Simulation summary

| formula | symmetry | case | method | remark | net moment [μB/atom] |
|---|---|---|---|---|---|
| MnFeSi4 (manganese iron silicide) | P4/mmm, No. 123 | - | LAK | - | 0.16 |
| TiFe2Co2Au | Imm2 | +2% biaxial strain in the (001) plane, other dimensions held | LDA | doubtful | 1.08 |
| NbCoNiAl | F-43m | -1% uniaxial strain along [111] | PBEsol | - | 0.18 |
| B2 MnNi | Pm-3m, No. 221 | -1.6% uniaxial strain along [110] | PBEsol | - | 2.15 |
| MnRh2Al3 intermetallic | P4/mmm, No. 123 | - | r2SCAN+SOC | - | 0.44 |
| FeO2Se4VY2 | C2/m, No. 12 | - | PBEsol+SOC | - | 0.23 |
| TaV2S6 | R-3 | - | r2SCAN+rVV10 | - | 0.33 |
| W2MoCr | Fm-3m | on the lattice of V2MoCr | PBEsol+SOC | - | 0.00 |
| Br2I4MoRb2 | I4/mmm, No. 139 | - | r2SCAN+rVV10 | - | 0.22 |
| MnSn intermetallic | P213, No. 198 | - | HISS | - | 2.07 |
| VRu2Si (vanadium ruthenium silicide) | Fm-3m, No. 225 | at 5 GPa | WC | not the ground state | 0.21 |
| MnInAl intermetallic | Pmmm, No. 47 | - | r2SCAN | - | 0.00 |